Calculated properties

Formula	System	Theory	Remark	Polarization reversal barrier [meV per 5-atom cell]
In2Te3 (monolayer, structure type α-In2Se3)	uniform polarization reversal at fixed lattice	HSE06 on r²SCAN+rVV10 geometries	not checked against measurements; may be much lower on another path; not at this method's own saddle	99.98
α-In2Se3-type monolayer Ga2S2Se (S-Ga-Se-Ga-S, bottom to top)	uniform polarization reversal at fixed lattice	r²SCAN	not checked against measurements	58.90